Sc3ZrSb2 (space group P-4m2), neutral Zr-on-Sc antisite (5-fold site), 24-atom cell
functional: r2SCAN
mean outward displacement of first-shell atoms from the defect site: 0.005 Å
largest displacement of a host atom: 0.046 Å

AgAlSTe (space group Cc)
functional: rMS-RPBEl
formation enthalpy: -0.50 eV per atom

La3YNi8 (space group Cm), neutral La vacancy (next to 1 La, 12 Ni and 3 Y), 36-atom cell
functional: HSE06
DOS within ~0.4 eV of E_F: 0.439 states/eV per atom

Ba2SrSeO6 (space group Fm-3m)
functional: BLYP
calculated E_g (direct): 2.858 eV